First-principles data

Task: estimate the rSCAN result for HfTiO₄ (#7).
Answer: calculated VBM–CBM gap 3.32 eV
In the lab, HfTiO4 (orthorhombic, Pbcn) shows an optical gap of 3.42 eV (film, as deposited, indirect allowed transition, XPS Hf:Ti 0.48:0.52, optical absorption).

Task: estimate the DFT-r2SCAN result for CdZnO2 (Pmc21) (+1.5% uniaxial strain along [100]).
Answer: calculated VBM–CBM gap 0.43 eV

Q: What does PW91 give for Li₃Zn₂ (#166)?
A: The calculated VBM–CBM gap is 0.00 eV.

Task: estimate the DFT-PBE result for BaAlSiH (#156) ((101̄0) plane strained biaxially by +3%, remaining dimensions unchanged).
Answer: calculated VBM–CBM gap 0.64 eV